clean Cu(100) surface, surface Cu atom (bonded to 8 Cu, and to O of the adsorbate; 0.1 Å above the adsorbate-free surface's top heavy atom) beside intact adsorbed HCOOH, coverage 0.99 × 10¹⁴ cm⁻²
functional: r2SCAN+rVV10
smallest bond length d(Cu–Cu): 2.54 angstrom
maximum bond distance r_max(Cu–Cu): 2.57 angstrom
bond length between surface Cu and adsorbate O: 2.08 angstrom